First-principles data

| Compound | Symmetry | Theory | Result |
|---|---|---|---|
| Ca2V2O7 | C2/m | r²SCAN | shear modulus (VRH average) 31.81 GPa; modulus of elasticity (Hill average) 84.17 GPa; Poisson's ratio (Hill) 0.323; polycrystalline longitudinal elastic wave velocity v_l 6.348 km/s; v_t (polycrystal) 3.246 km/s; Debye temperature derived from elastic moduli 441.9 K |
| Nb2Fe3Al | P63/mmc | PET-OMat-S (machine-learned potential) | shear modulus (VRH average) 88.68 GPa; modulus of elasticity (Hill average) 228.8 GPa; elastic modulus C11 338.8 GPa; elastic modulus C12 124.7 GPa; elastic modulus C13 101.5 GPa; elastic modulus C33 303.6 GPa |